Computed values

r²SCAN run on LaSbO₂Se [I4mm] finished: ρ_calc = 6.62 g/cm3, ΔE vs. competing phases = 109 meV per atom, cohesive energy of the solid = 5.13 eV/atom
r²SCAN run on CaHf₄As₅ [I4/m] finished: ρ_calc = 9.13 g/cm3, ΔE vs. competing phases = 64 meV per atom, cohesive energy of the solid = 5.36 eV/atom, total density of states (TDOS) at E_F = 0.32 per eV per atom
r²SCAN run on BaSb2Xe5F22 [Fmmm] finished: ρ_calc = 4.17 g/cm3, ΔE vs. competing phases = -16 meV per atom, cohesive energy of the solid = 2.65 eV/atom
r²SCAN run on Na₂Ca₂NCl₃ [R3̄m] finished: ρ_calc = 2.55 g/cm3, ΔE vs. competing phases = 18 meV per atom, cohesive energy of the solid = 3.82 eV/atom
r²SCAN+rVV10 run on rubidium germanium tribromide [R3c] finished: ρ_calc = 3.94 g/cm3, ΔE vs. competing phases = 17 meV per atom, cohesive energy of the solid = 3.04 eV/atom
r²SCAN+rVV10 run on Th5SiSb3 [Cm] finished: ρ_calc = 8.76 g/cm3, ΔE vs. competing phases = 247 meV per atom, cohesive energy of the solid = 5.71 eV/atom, total density of states (TDOS) at E_F = 0.80 per eV per atom
r²SCAN run on Na3YF6 [R3] finished: ρ_calc = 3.14 g/cm3, ΔE vs. competing phases = 54 meV per atom, cohesive energy of the solid = 4.79 eV/atom
r²SCAN+rVV10 run on SbSeI [P3m1] finished: ρ_calc = 5.53 g/cm3, ΔE vs. competing phases = 47 meV per atom, cohesive energy of the solid = 2.64 eV/atom; vs measured: SbSeI (Pnma): density = 5.8 g/cm³ (single crystal)
r²SCAN+D4 run on Zn₃Te₂I₂ [Pmn2₁] finished: ρ_calc = 5.21 g/cm3, ΔE vs. competing phases = 60 meV per atom
r²SCAN run on CuCl [Fm-3m] finished: ρ_calc = 5.01 g/cm3, ΔE vs. competing phases = 194 meV per atom, cohesive energy of the solid = 3.01 eV/atom; vs measured: CuCl (F-43m): cohesive energy = 596 kJ/mol (heats of formation); CuCl (phase not stated): density = 4.14 g/cm³ (cubic crystals)
r²SCAN run on YZrCu4Si4 [P4/mmm] finished: ρ_calc = 6.10 g/cm3, ΔE vs. competing phases = 12 meV per atom, cohesive energy of the solid = 4.96 eV/atom, total density of states (TDOS) at E_F = 0.22 per eV per atom
r²SCAN run on fluorite-type platinum dialuminide [Fm3̄m] finished: ρ_calc = 8.04 g/cm3, ΔE vs. competing phases = -30 meV per atom, cohesive energy of the solid = 5.25 eV/atom, total density of states (TDOS) at E_F = 0.38 per eV per atom; vs measured: density = 7.963 g/cm³ (X-ray)
r²SCAN+rVV10 run on KCrTe₃ [Cmcm] finished: ρ_calc = 5.07 g/cm3, cohesive energy of the solid = 3.06 eV/atom, total density of states (TDOS) at E_F = 0.26 per eV per atom
GGA-PBEsol run on Lu3AlS6 [R3] finished: ρ_calc = 5.77 g/cm3
r²SCAN run on BaCu₂S₂ [Pnma] finished: ρ_calc = 5.67 g/cm3, ΔE vs. competing phases = 3 meV per atom, cohesive energy of the solid = 4.26 eV/atom
r²SCAN+rVV10 run on MgAl2Se4 [R-3m] finished: ρ_calc = 3.91 g/cm3, ΔE vs. competing phases = 21 meV per atom, cohesive energy of the solid = 4.00 eV/atom
r²SCAN+rVV10 run on BaAg₂S₂ [R3̄m] finished: ρ_calc = 5.58 g/cm3, ΔE vs. competing phases = 122 meV per atom, cohesive energy of the solid = 3.88 eV/atom
r²SCAN+rVV10 run on potassium borofluoride [I4̄2m] finished: ρ_calc = 2.35 g/cm3, ΔE vs. competing phases = 32 meV per atom, cohesive energy of the solid = 5.05 eV/atom; vs measured: KBF4 (Pnma): density = 2.5 g/cm³ (printed as relative density)
r²SCAN run on Y₂P [R3̄m] finished: ρ_calc = 4.17 g/cm3, ΔE vs. competing phases = 64 meV per atom, cohesive energy of the solid = 5.06 eV/atom, total density of states (TDOS) at E_F = 0.80 per eV per atom
r²SCAN+rVV10 run on GeSbCl [P3m1] finished: ρ_calc = 4.14 g/cm3, cohesive energy of the solid = 3.10 eV/atom
r²SCAN run on LiMgPtP [F4̄3m] finished: ρ_calc = 7.52 g/cm3, cohesive energy of the solid = 3.70 eV/atom, total density of states (TDOS) at E_F = 0.097 per eV per atom
r²SCAN run on Li2ZnGeO4 [Pc] finished: ρ_calc = 4.16 g/cm3, cohesive energy of the solid = 4.53 eV/atom
vdW-DF-cx run on InGa₃Se₃S [P3m1] finished: ρ_calc = 4.93 g/cm3, ΔE vs. competing phases = 19 meV per atom
r²SCAN run on Bi₂TiO₅ [Cmc2₁] finished: ρ_calc = 7.30 g/cm3, ΔE vs. competing phases = 13 meV per atom, cohesive energy of the solid = 5.00 eV/atom
r²SCAN+U+rVV10 run on HgMnCl4 [R-3m] finished: ρ_calc = 4.55 g/cm3, ΔE vs. competing phases = 22 meV per atom
r²SCAN+rVV10 run on AgScS2 [P3m1] finished: ρ_calc = 4.37 g/cm3, ΔE vs. competing phases = 14 meV per atom, cohesive energy of the solid = 4.81 eV/atom
r²SCAN+rVV10 run on lutetium oxide iodide [R3̄m] finished: ρ_calc = 7.92 g/cm3, ΔE vs. competing phases = 67 meV per atom, cohesive energy of the solid = 5.85 eV/atom
r²SCAN run on Rb₂PbSnH₂ [R3m] finished: ρ_calc = 4.47 g/cm3, ΔE vs. competing phases = 56 meV per atom, cohesive energy of the solid = 2.24 eV/atom
r²SCAN run on Rb₄BrF₃ [R3̄m] finished: ρ_calc = 3.80 g/cm3, cohesive energy of the solid = 3.48 eV/atom
r²SCAN run on RbHg2 [Imma] finished: ρ_calc = 7.76 g/cm3, ΔE vs. competing phases = -17 meV per atom, cohesive energy of the solid = 0.85 eV/atom, total density of states (TDOS) at E_F = 0.54 per eV per atom; vs measured: density = 8.06 g/cm³ (KHg2 type)
r²SCAN run on Li₂In₃ [P3̄m1] finished: ρ_calc = 5.60 g/cm3, cohesive energy of the solid = 2.30 eV/atom, total density of states (TDOS) at E_F = 0.356 per eV per atom
r²SCAN run on CsCu₃Te₂ [C2/m] finished: ρ_calc = 6.21 g/cm3, ΔE vs. competing phases = 26 meV per atom, cohesive energy of the solid = 3.23 eV/atom